DFT results

With rev-vdW-DF2, we obtain for the band of the scissor of GeH2 bonded to Ge (mixed with the scissor of GeH2 bonded to two Ge; one mode per cell) at the reacting site after the step Ge2H6(g) → Ge2H5* + H* (at the two atoms of one dimer (bare Si and bare Ge)) on bare silicon (001) surface with a 2×1 reconstruction (2.4 nm² supercell) (remark: not checked against measurements; the product may have lower forms) an out-of-plane IR intensity per cell of 0.0 km/mol.
Calculations on polar orthorhombic (Pca21) Hf0.75Zr0.25O2 with Ge on 6.25% of the cation sites (stress-free, one quasi-random Hf23Zr7Ge2O64 cell, single domain, axis 1 the long one and 3 along the polarization as counted from fluorite) with HSE (remark: not checked against measurements) yield a second-order elastic constant C44 of 88 GPa, a second-order elastic constant C55 of 49 GPa and a second-order elastic constant C66 of 102 GPa.
Calculations on the dissociation step *HCOOH → *HCO + *OH on the (100) facet of Ir with rev-vdW-DF2 (remark: not checked against measurements) yield a ΔE$_{rxn}$ (species adsorbed separately) of -0.74 eV.
Calculations on the gas-phase dissociative electron attachment e⁻ + Pt(CO)3(py) → Pt(CO)2(py)⁻ (as loosely held pieces) + CO (py: pyridine) with PBE0-D3(BJ)//ωB97X-D3(BJ) (remark: not checked against measurements) yield a thermodynamic threshold (T = 0 K) of -0.01 eV.
Calculations on Hf(NH₂)F₄(a) → Hf(NH)F₄(a) + H(a) on HfN(100)-Hf/N with r2SCAN+rVV10//rev-vdW-DF2 (remark: this method puts whole depositions too far uphill) yield a ΔE$_{rxn}$ (species adsorbed separately) of -0.57 eV.
Calculations on the aqueous cleavage of the Ga-P bond of Ga(OH)2(H2O)-PH2 (a cluster model of GaP) by acid hydrolysis with H3O⁺ (1 further explicit water, etchant at 1 mol/L, hydrolysis) with ωB97M-V/C-PCM//B3LYP-D4 (remark: this method missed its lab check; includes the metal's uptake of water; the metal may hold too few waters; with so few waters the separated reactants lie too high, so the etchant seems too reactive) yield a Gibbs free energy of the product complex relative to the separated reactants at 25 °C of -26.0 kJ/mol.
With optB88-vdW//rev-vdW-DF2, we obtain for Si$_2$Cl$_6$* → SiCl$_2$SiCl$_3$* + Cl* on Si-terminated IrSi(011) (b < a < c) with 7.6 Si nm⁻² preadsorbed (1.57 nm² surface supercell) (remark: the same calculation in rev-vdW-DF2 missed its lab check on clean surfaces' barriers; it binds differently on the clean surface) a transition-state destabilisation relative to the clean surface, both energies referenced to the gas (positive = less stable) of -0.50 eV.
Calculations on an O atom (bonded to 4 In; 2.80 Å from the defect) at an O vacancy (charge 0; the missing O was bonded to 2 In and 1 Zn; nearest metals In at 1.2 Å, In at 2.1 Å, Zn at 2.2 Å, Zn at 3.1 Å and In at 3.4 Å) in non-crystalline In-Zn oxide of metal composition In:Zn = 5:1 with r²SCAN (remark: such values missed their lab check; a learned potential made the glass) yield a ¹⁷O NMR quadrupolar coupling parameter C_Q of 2.21 MHz and a quadrupole asymmetry parameter η of 0.84.
With transition-state theory on RPBE with r2SCAN+rVV10's prefactor, we obtain for one Hf adatom at the A step of Ag(111), the step with a square microfacet (remark: the same calculation in r2SCAN+rVV10 missed its lab check on barriers; the adatom is metastable, as it's lower once it enters or rearranges the surface; only a scale, as the barrier is under 3 kT) a single-path rate of terrace migration by hopping at 25 °C of 9.4e+10 s⁻¹, a single-path rate of terrace migration by hopping at 100 °C of 1.6e+11 s⁻¹, a single-path rate of terrace migration by hopping at 250 °C of 3e+11 s⁻¹ and a single-path rate of terrace migration by hopping at 400 °C of 4.2e+11 s⁻¹.
With RPBE, we obtain for MgF2 (space group P42/mnm) (rutile-type structure, in shear on (010) along [001], other stresses relaxed) a Cauchy shear stress τ under 1.4% shear deformation of 0.68 GPa, a Cauchy shear stress τ under 3.5% shear deformation of 1.68 GPa, a Cauchy shear stress τ under 7% shear deformation of 3.32 GPa, a Cauchy shear stress τ under 10.5% shear deformation of 4.87 GPa, a Cauchy shear stress τ under 14% shear deformation of 6.29 GPa and a Cauchy shear stress τ under 17.5% shear deformation of 7.60 GPa.
With TASK on r2SCAN geometries, we obtain for rutile GeO2 (P42/mnm) with Zr on 4.17% of the Ge sites (1.5×10²¹ cm⁻³) (periodic array of neutral dopants, at the undoped r2SCAN lattice, no spin-orbit coupling) (remark: not checked against measurements) a mean E − E$_{VBM}$ of the Zr d level in the CB of 5.73 eV, a lower edge of the Zr d level in the conduction band relative to the VBM of 5.03 eV, an upper edge of the zirconium d resonance in the conduction band with respect to the valence-band maximum of 6.31 eV, a degree of filling of the Zr d-derived band lying in the conduction band of 0.0 % and a dopant (Zr) contribution to the Zr d level within the conduction band (CB) of 64 %.
With r2SCAN ΔSCF on r2SCAN+rVV10 geometries, we obtain for a Cl atom (bonded to H, and to Al of the surface; donating an H bond to F) of intact adsorbed HCl on AlN (0001) face with adsorbed fluorine (F/top-layer Al atomic ratio = 0.75) (surface coverage 1.00 nm⁻²) (remark: not checked against measurements; the slab has an unscreened polarization field; at best metastable, as a reacted form is lower; a bond of the surface opens) a ΔBE(Cl 2p3/2) vs. Cl bonded to H in HCl(g) of -0.72 eV, a Cl 2p3/2 CLS in the initial-state approximation, relative to Cl bonded to H in isolated HCl molecules of 1.41 eV and a final-state term of ΔBE(Cl 2p3/2) vs. gas-phase HCl (reference Cl bonded to H) of -2.13 eV.
Calculations on SiH$_2$I$_2$ adsorbed on Ni-terminated δ-Ni$_2$Si(100) (axes b < a < c) precovered with 5.7 CO per nm² (1.05 nm² surface supercell) with optB88-vdW//rev-vdW-DF2 (remark: the same calculation in rev-vdW-DF2 missed its lab check on clean surfaces; the layer rearranges into a higher form than its reference, and a lower one may exist; it may split as it lands; an adsorbate has partly split; an adsorbed state may be short-lived) yield a ΔE$_{ads}$ relative to the clean surface (positive = weaker adsorption) of 0.85 eV.
With HSE, we obtain for the yttrium–lithium complex (Y$_{\mathrm{Hf}}$–Li$_{\mathrm{i}}$) in monoclinic HfO$_2$ (charge -1, spin 1/2, about C1 symmetry, nucleus: Hf with 7 O at 2.06 to 2.27 Å and 1 Li at 2.44 Å, with the most spin) (remark: hardly checked against measurements for such a metal; this charge is never the stable one; the orbital term is left out, and may be large; the isotropic part lacks core polarization) a ¹⁷⁷Hf HFC principal value A$_{ii}$ (lowest in magnitude) of -6.80 MHz, an intermediate-magnitude principal value of the ¹⁷⁷Hf hyperfine tensor of 12.7 MHz and a ¹⁷⁷Hf HFC principal value A$_{ii}$ (greatest in magnitude) of -14.8 MHz.
Calculations on RuCl₄* + Zn* → RuCl₃* + ZnCl* over Ru(0001) at an Zn precoverage of 15.7 per nm² (1.02 nm² cell) with optB88-vdW//rev-vdW-DF2 (remark: the same calculation in rev-vdW-DF2 missed its lab check on clean surfaces' barriers; the path's real top is probably higher; the clean surface's value is doubtful; the barrier may be too low, as DFT didn't follow the whole path; only an estimate, as no saddle converged) yield a transition-state destabilisation relative to the clean surface, both energies referenced to the gas (positive = less stable) of 2.79 eV.
With GGA-PBEsol, we obtain for the band of the bend of NH bonded to three Ti (9 modes per cell) at the reacting site after the step N-H* + MoO2Cl2 → N-MoO2Cl* + HCl on TiN(111) with a full layer of NH in place of the next N layer (0.9 nm² supercell) (remark: not checked against measurements; an idealized termination; the product may have lower forms) an out-of-plane IR intensity per cell of 8.9 km/mol.